Computed values

At the r²SCAN+rVV10 level, tricarbonyl(1,3-cyclohexadiene)ruthenium adsorbed on a full inhibitor layer of aniline (bound by aniline → C6H6N* + ½ H2; 4.5 per nm²) on pristine TiN(100) (lateral cell area: 1.78 nm²) (remark: not checked against measurements) shows an adsorption energy of the intact molecule, negative when bound of -0.51 eV.

According to HSE06-D3(BJ)//r²SCAN+rVV10, the reaction [C6H6N]* + GaCl3 → Cl* + [C6H6N]GaCl2 at a full inhibitor layer of aniline (bound by aniline + OH* → C6H6N* + H2O; 4.2 per nm²), less one molecule per cell, on a-HfO2 slab with 6.7 surface OH per nm² (lateral cell area: 1.19 nm²) (remark: not checked against measurements; one patch of a glass that a learned potential made) has a reaction energy to the fully separated products, referenced to the separated reactants of 0.06 eV.

According to HSE06-D3(BJ)//r²SCAN+rVV10, the reaction O-[C4H12NSi]* + MoCl5 → O-MoCl4* + [C4H12NSi]Cl at a full inhibitor layer of bis(dimethylamino)dimethylsilane (bound by SiMe2(NMe2)2 + H* → SiC4H12N* + C2H7N; 2.0 per nm²), less one molecule per cell, on amorphous MoO3 with 4.1 OH per nm² (a model of molybdenum's native oxide) (1.46 nm² cell) (remark: not checked against measurements; one patch of a glass that a learned potential made) has a ΔE_rxn (separated reactants → adsorbed products) of -0.50 eV and a reaction energy to the fully separated products, referenced to the separated reactants of 0.41 eV.

At the transition-state theory on rev-vdW-DF2//r²SCAN+rVV10 level, the reaction HfCl4 → HfCl3* + Cl* at a full inhibitor layer of ethanol (bound by EtOH → C2H5O* + ½ H2; 6.7 per nm²) on clean W(110) surface (A = 1.48 nm², P = 10 Pa) (remark: not checked against measurements; an inhibitor lifts off the surface, over an unknown barrier; from a constrained structure, not a true saddle; includes a rearrangement of the surface; the inhibitors move aside, over an unknown barrier; the top may be a constrained point on the way into the layer; with estimated vibrations) shows a log10[k(250 °C)/s⁻¹] for the adsorbed precursor state reacting of -0.8.